formula & symmetry & case & method & result & expt. \\
\hline
TiNb2Mo5 & Cm & -0.8% biaxial strain in the (001) plane & DFT (PBE) & density of states within about 0.2 eV of the Fermi level 0.679 states/eV per atom; energy relative to the unstrained cell 2.634 meV/atom; mean in-plane stress, positive in tension -2.920 GPa & - \\
B2 CoFe & - & +1.6% uniaxial strain along [001] & DFT-LDA & density of states within about 0.2 eV of the Fermi level 0.943 states/eV per atom; mean Fermi velocity 3.065 10⁵ m/s; spin polarisation near the Fermi level -65.12 %; largest spin moment on one atom 2.529 μB; energy relative to the unstrained cell 0.797 meV/atom; uniaxial stress, positive in tension 1.665 GPa & unstrained CoFe (Pm-3m): ordered moment = 2.9 μB (for Fe) \\
TaVN$_{2}$ & P4/mmm & at 10 GPa & DFT-LDA & density of states within about 0.2 eV of the Fermi level 0.705 states/eV per atom; mean Fermi velocity 5.043 10⁵ m/s & - \\
YbSi & Cmcm & - & DFT (PBEsol) & density of states within about 0.2 eV of the Fermi level 1.915 states/eV per atom & - \\